Simulation summary

Compound, Symmetry, System, Theory, Remark, Result
silicon carbodiimide nitride, "Aea2, no. 41", germanium dopant on a carbon site (GeC), DFT (r2SCAN), -, "number of unpaired electrons in the +1 charge state 1; number of unpaired electrons in the 0 charge state 0.0; number of unpaired electrons in the -1 charge state 1; number of unpaired electrons in the -2 charge state 0.0; on-site magnetic moment of Ge in the -1 charge state, integrated over the PAW sphere 0.24 Bohr magnetons"
baddeleyite-type hafnia, -, nitrogen interstitial (N_{i}), DFT (r2SCAN), the spin is unsure; a lower state may be missing, "number of unpaired electrons in the +3 charge state 0.0; number of unpaired electrons in the +2 charge state 1; number of unpaired electrons in the +1 charge state 0.0; number of unpaired electrons in the 0 charge state 1; number of unpaired electrons in the -1 charge state 0.0; on-site magnetic moment of N in the +2 charge state, integrated over the PAW sphere 0.52 Bohr magnetons"
YAG (Y3Al5O12), Ia-3d, P on O's site, DFT (r2SCAN), -, "number of unpaired electrons in the +5 charge state 0.0; number of unpaired electrons in the +3 charge state 0.0; number of unpaired electrons in the +1 charge state 0.0; number of unpaired electrons in the 0 charge state 1; number of unpaired electrons in the -1 charge state 0.0; on-site magnetic moment of P in the 0 charge state, integrated over the PAW sphere 0.34 Bohr magnetons"
InAl7N8, Cm, "interstitial B, an ordered alloy", DFT (r2SCAN), the spin is unsure; a lower state may be missing, "number of unpaired electrons in the +3 charge state 0.0; number of unpaired electrons in the +2 charge state 1; number of unpaired electrons in the +1 charge state 0.0; number of unpaired electrons in the 0 charge state 1; on-site magnetic moment of B in the +2 charge state, integrated over the PAW sphere 0.30 Bohr magnetons; on-site magnetic moment of B in the 0 charge state, integrated over the PAW sphere 0.20 Bohr magnetons"
rhombohedral Sb2Te3, R-3m, interstitial Ru, r²SCAN+rVV10, the spin is unsure; a lower state may be missing, "number of unpaired electrons in the +1 charge state 1; number of unpaired electrons in the -2 charge state 0.0; on-site magnetic moment of Ru in the +1 charge state, integrated over the PAW sphere 0.44 Bohr magnetons"
zinc-blende aluminum arsenide, -, tungsten interstitial (W_{i}), DFT (r2SCAN), the spin is unsure; a lower state may be missing, "number of unpaired electrons in the +3 charge state 3; number of unpaired electrons in the +2 charge state 2; number of unpaired electrons in the +1 charge state 1; number of unpaired electrons in the 0 charge state 0.0; on-site magnetic moment of W in the +3 charge state, integrated over the PAW sphere 2.04 Bohr magnetons; on-site magnetic moment of W in the +2 charge state, integrated over the PAW sphere 1.36 Bohr magnetons"
PZT 50/50, "R3m, no. 160", chromium dopant on a zirconium site (CrZr), DFT (r2SCAN), -, "number of unpaired electrons in the +2 charge state 0.0; number of unpaired electrons in the +1 charge state 1; number of unpaired electrons in the 0 charge state 2; number of unpaired electrons in the -1 charge state 3; on-site magnetic moment of Cr in the +1 charge state, integrated over the PAW sphere 1.02 Bohr magnetons; on-site magnetic moment of Cr in the 0 charge state, integrated over the PAW sphere 1.85 Bohr magnetons"
wurtzite BeO, P63mc, As on Be's site, DFT (r2SCAN), -, "number of unpaired electrons in the -5 charge state 0.0; on-site magnetic moment of As in the +2 charge state, integrated over the PAW sphere 0.20 Bohr magnetons; on-site magnetic moment of As in the 0 charge state, integrated over the PAW sphere 0.40 Bohr magnetons"
ferroelectric LiNbO3, R3c, interstitial Mo, DFT (r2SCAN), the spin is unsure; a lower state may be missing; the guest may have taken a host atom's site, "number of unpaired electrons in the +6 charge state 0.0; number of unpaired electrons in the +5 charge state 1; number of unpaired electrons in the +4 charge state 2; number of unpaired electrons in the +3 charge state 3; on-site magnetic moment of Mo in the +5 charge state, integrated over the PAW sphere 0.79 Bohr magnetons; on-site magnetic moment of Mo in the +4 charge state, integrated over the PAW sphere 1.56 Bohr magnetons"
anatase titanium dioxide, "I41/amd, no. 141", chromium interstitial (Cr_{i}), DFT (r2SCAN), a lower state may be missing, "number of unpaired electrons in the +6 charge state 0.0; number of unpaired electrons in the +5 charge state 1; number of unpaired electrons in the +4 charge state 2; number of unpaired electrons in the +3 charge state 3; number of unpaired electrons in the +2 charge state 4; on-site magnetic moment of Cr in the +5 charge state, integrated over the PAW sphere 1.00 Bohr magnetons"
cubic diamond (carbon), -, iridium on a lattice site (IrC), DFT (r2SCAN), the spin is unsure, "number of unpaired electrons in the +1 charge state 0.0; number of unpaired electrons in the 0 charge state 1; number of unpaired electrons in the -1 charge state 0.0; on-site magnetic moment of Ir in the 0 charge state, integrated over the PAW sphere 0.39 Bohr magnetons"
GeSi3, P-4m2, "interstitial Zn, an ordered alloy", DFT (r2SCAN), the spin is unsure; a lower state may be missing, "number of unpaired electrons in the +2 charge state 0.0; number of unpaired electrons in the +1 charge state 1; number of unpaired electrons in the 0 charge state 0.0; on-site magnetic moment of Zn in the +1 charge state, integrated over the PAW sphere 0.16 Bohr magnetons"